First-principles data

At the HSE06-D3(BJ) on r2SCAN+rVV10 geometries level, a SnSSe (S-Sn-Se from the bottom) on SnS2 bilayer with the top layer displaced halfway from the AbC AbC toward the AbC BcA stacking (site order bottom to top, uppercase = anion, coherently strained layers) (remark: not checked against measurements; sensitive to the layer spacing, which this method didn't relax) shows an energy relative to AbC AbC stacking of 33.44 meV per unit cell.